DFT results

Crystal, Space group, Functional, Color coordinate L*, Redness (a*), b*, Chroma C*
Ir5MoNb4, P4/mmm, DFT-r2SCAN, 81, -3, -2, 4
BeYb2Si3, Fmmm, DFT-r2SCAN, 72, -1, 0.00, 1
Rh2BaSb, R-3m, r2SCAN+rVV10, 73, 4, 1, 4
Pt2BaSi, Pnma, DFT-r2SCAN, 74, -2, 10, 10
AlWCo2, P4/mmm, DFT-r2SCAN, 77, 1, 2, 3
Ga3PdSc3Si2, P-62m, DFT-r2SCAN, 77, 2, -1, 3
Hf3InP, Cmcm, DFT-r2SCAN, 74, 2, 3, 3
Rh5CrSc2B2, P4/mbm, DFT-r2SCAN, 77, 2, 5, 5
Ca3ZnGa, Cmcm, DFT-r2SCAN, 82, 2, 10, 10
Ni6NbSb, Pmm2, DFT-r2SCAN, 81, 1, 0.00, 1
Co2Pd, I4/mmm, DFT-r2SCAN, 88, -1, 8, 8
AlMn6Si, P4/mmm, DFT-r2SCAN, 78, -1, 5, 5
CaV2Al20, Fd-3m, DFT-r2SCAN, 85, -1, 0.00, 1
Ga2CoMn, P4/mmm, DFT-r2SCAN, 73, 1, 0.00, 1
Au2Mg5Y, Immm, DFT-r2SCAN, 87, 0.00, 2, 2
AuMg2LaGe, I4mm, DFT-r2SCAN, 80, 6, 2, 6